DFT results

With PBE, we obtain for NbTaY₂O₈ (Immm, orthorhombic) (at a pressure of 20 GPa) a maximum distance from Ta to its first-shell neighbors of 2.015 angstrom and a ΔV/V0 of -9.188 %.

Calculations on WTaN₂ (Cm, monoclinic) (biaxial ε∥ = -0.8%, (001) plane) with r2SCAN yield a maximum distance from Ta to its first-shell neighbors of 2.075 angstrom and a strain perpendicular to the (001) plane of 0.611 %.

Calculations on Ti₃TaSi₂Ge₂ (Pmmm, orthorhombic) (+3% [010] uniaxial strain) with r2SCAN yield a maximum distance from Ta to its first-shell neighbors of 2.991 angstrom and a strain averaged over the two transverse directions of -0.574 %.

With PBEsol, we obtain for Ta2O5 (Cmmm) (-0.5% biaxial strain in the (001) plane) a maximum distance from Ta to its first-shell neighbors of 2.184 angstrom and a strain perpendicular to the (001) plane of 0.055 %.

With PBE, we obtain for NbVTa₂O₁₀ (Amm2, orthorhombic) (at a pressure of 15 GPa) a maximum distance from Ta to its first-shell neighbors of 1.992 angstrom and a ΔV/V0 of -14.72 %.

With PBEsol, we obtain for Al₄TaTi (Amm2, orthorhombic) (-1% [010] uniaxial strain) a maximum distance from Ta to its first-shell neighbors of 2.998 angstrom and a strain averaged over the two transverse directions of 0.277 %.

With PBE, we obtain for ordered Ta₀.₂₅Nb₀.₇₅N (Pmm2, orthorhombic) (-3% [010] uniaxial strain) a maximum distance from Ta to its first-shell neighbors of 2.258 angstrom and a strain averaged over the two transverse directions of 0.554 %.

With PBE, we obtain for TaSiCSn (Pmm2) a maximum distance from Ta to its first-shell neighbors of 3.101 angstrom.

Calculations on W₂Ta₂S₅Se₃ (Cm, monoclinic) (biaxial ε∥ = +4.5%, (100) plane) with PBE+D3(BJ) yield a maximum distance from Ta to its first-shell neighbors of 2.643 angstrom and a strain perpendicular to the (100) plane of -1.082 %.

With LDA, we obtain for Ta3NbO10 (Pm) (+1.2% biaxial strain in the (001) plane) a maximum distance from Ta to its first-shell neighbors of 2.028 angstrom and a strain perpendicular to the (001) plane of -0.360 %.

With PBE, we obtain for GeTaCSn (Pmm2, orthorhombic) (at a pressure of 20 GPa) a maximum distance from Ta to its first-shell neighbors of 2.013 angstrom and a ΔV/V0 of -15.66 %.

With PBEsol, we obtain for TaScH₂ (Pmmm, orthorhombic) (biaxial ε∥ = -1.5%, (001) plane) a maximum distance from Ta to its first-shell neighbors of 1.895 angstrom and a strain perpendicular to the (001) plane of 1.233 %.